rev-vdW-DF2 run on surface reaction C₂H₂_ads → CHC_ads + H_ads on single-crystal Mo(321) (remark: this method missed its lab check) finished: activation energy (Ea) relative to the adsorbed reactant state = 0.71 eV, transition-state energy relative to the gas-phase reactant = -3.13 eV
r²SCAN+rVV10//rev-vdW-DF2 run on the reaction Ru(tmm)(CO)3* → Ru(CO)3* + tmm* on Ru(0001), tmm: trimethylenemethane (remark: the same calculation in rev-vdW-DF2 missed its lab check; DFT didn't follow the whole path) finished: activation energy (Ea) relative to the adsorbed reactant state = 0.39 eV, transition-state energy relative to the gas-phase reactant = -3.60 eV